Computed values

- SbSiTe3 in R-3: HSE06, on the structure from r2SCAN+rVV10, of the electrons alone, at long wavelengths refractive index in HSE06 3.857, birefringence in HSE06 1.055
- NaGe2N3 in Cmc21: DD-RSH-CAM with spin-orbit coupling calculated band gap 4.76 eV
- ordered Sc0.25Ga0.75N in Cm: r2SCAN density 5.31 g/cm³, energy above competing phases 135 meV/atom, cohesive energy 4.86 eV/atom
- Co6Si2B in P-62m: r2SCAN ratio of the second-greatest to the greatest of the three principal plasma energies 0.25, share of sunlight that a flat surface absorbs 45 %, transmittance of daylight through a film 10 nm thick 24 %, plasmonic quality −ε1/ε2 at 633 nm 0.00, reflectance at 633 nm 53 %, contrast of the reflectance between polarisations at 633 nm 3 points